First-principles data

FeSn (P4/mmm) was studied in DFT (r2SCAN), where its net magnetization equals 0.00 Bohr magnetons per atom. Within r2SCAN+rVV10, orthorhombic ordered Mg0.5Zn0.5Sb2 (F222) is found to have a net magnetization of 0.00 Bohr magnetons per atom. PtSi2O5 (Pnma) was studied in hybrid DFT (HSE06), where its net magnetization equals 0.00 Bohr magnetons per atom. cubic TiRuRhAl (F-43m) was studied in DFT (r2SCAN), where its net magnetization equals 0.00 Bohr magnetons per atom.